Calculated properties

Calculations on SrTiH4 (R-3m) (at 8 GPa) with PBEsol (remark: without LO-TO splitting) yield a highest-frequency Γ mode without LO–TO splitting of 1674 cm^-1.
With r2SCAN, we obtain for cubic perovskite cesium trichlorostannate (remark: without LO-TO splitting) a highest-frequency Γ mode without LO–TO splitting of 75 cm^-1.
With SevenNet-0 (machine-learned potential), we obtain for Cu<sub>4</sub>LiPt<sub>7</sub> (Pmm2) (remark: without LO-TO splitting) a highest-frequency Γ mode without LO–TO splitting of 375 cm^-1.
Calculations on Au<sub>2</sub>U (P6/mmm) with PET-OMat-S (machine-learned potential) (remark: not the ground state; without LO-TO splitting) yield a highest-frequency Γ mode without LO–TO splitting of 134 cm^-1.
Calculations on C<sub>8</sub>H<sub>7</sub>BrO<sub>2</sub> (P-1) (at 4 GPa) with rVV10 (remark: without LO-TO splitting) yield a highest-frequency Γ mode without LO–TO splitting of 3165 cm^-1.
With PET-OMAD-S (machine-learned potential), we obtain for La5Ge4 (C2/m) (remark: without LO-TO splitting) a highest-frequency Γ mode without LO–TO splitting of 172 cm^-1.
With vdW-DF3-opt2, we obtain for BGaP<sub>2</sub> (R3m) (remark: without LO-TO splitting) a highest-frequency Γ mode without LO–TO splitting of 744 cm^-1.
With PET-MAD-S 1.6 (machine-learned potential), we obtain for ordered Cs<sub>0.5</sub>Rb<sub>0.5</sub>ZnBi (P4mm) (remark: without LO-TO splitting) a highest-frequency Γ mode without LO–TO splitting of 151 cm^-1.
Calculations on Mg<sub>2</sub>O<sub>8</sub>P<sub>2</sub>Sr (P-3) with MACE-MPA-0 (machine-learned potential) (remark: without LO-TO splitting) yield a highest-frequency Γ mode without LO–TO splitting of 1129 cm^-1.
Calculations on ordered InAs<sub>0.4</sub>Sb<sub>0.6</sub> (Immm) with SevenNet-0 (machine-learned potential) (remark: without LO-TO splitting) yield a highest-frequency Γ mode without LO–TO splitting of 115 cm^-1.
Calculations on C<sub>10</sub>H<sub>8</sub>BrSb<sub>3</sub>O<sub>2</sub> (P2<sub>1</sub>/m) with rVV10 (remark: without LO-TO splitting) yield a highest-frequency Γ mode without LO–TO splitting of 3106 cm^-1.
Calculations on Bi<sub>4</sub>LiO<sub>14</sub>Sb<sub>3</sub> (C2/c) with PBEsol (remark: without LO-TO splitting) yield a highest-frequency Γ mode without LO–TO splitting of 728 cm^-1.
With MACE-MPA-0 (machine-learned potential), we obtain for CoIr<sub>2</sub>W (I4/mmm) (remark: without LO-TO splitting) a highest-frequency Γ mode without LO–TO splitting of 189 cm^-1.
With MACE-MPA-0 (machine-learned potential), we obtain for O<sub>6</sub>Pb<sub>2</sub>SrTi (P4mm) (remark: doubtful: it relaxed to a cell whose proportions differ from the given one's by over 8%; without LO-TO splitting) a highest-frequency Γ mode without LO–TO splitting of 819 cm^-1.
With PET-OMAD-S+D3(BJ) (machine-learned potential), we obtain for AlHg<sub>2</sub>RbTe<sub>4</sub> (I222) (remark: doubtful: it relaxed to a cell whose proportions differ from the given one's by over 8%; without LO-TO splitting) a highest-frequency Γ mode without LO–TO splitting of 325 cm^-1.
With PET-MAD-S 1.6 (machine-learned potential), we obtain for BaAl<sub>2</sub>S<sub>4</sub> (barium thioaluminate) (I422) (remark: without LO-TO splitting) a highest-frequency Γ mode without LO–TO splitting of 519 cm^-1.